Computed values

Crystal, System, Theory, Remark, "Lowest removal energy found among the sites, with any ligands supplied by the surface [eV]"
Ge(100)-(2×1) with singly H-capped dimer atoms and 3.1 O/nm² adsorbed, "removal of one surface atom as Ge(g), 1.28 nm² cell", RPBE//r2SCAN+rVV10, "not checked against measurements; a rebuilt layer, which a real surface needn't reach; an upper bound", 3.82